DFT results

When Os(Ga) in β-gallium(III) oxide (charge +2, spin 3/2, on the Ga site with 6 O at a mean 2.00 Å, about Cs symmetry, nucleus: Os with 6 O at 1.92 to 2.00 Å, part of the defect and with the most spin) is calculated with HSE06 (remark: transition-metal guests' couplings missed their lab check; much of the isotropic part may be the PAW potential's error; the PAW potential made test molecules' isotropic parts too large; the orbital term is left out, and may be large; the isotropic part lacks core polarization; in a test radical the isotropic part was over 25% off the all-electron value), the ¹⁸⁹Os isotropic hyperfine coupling constant is -315 MHz.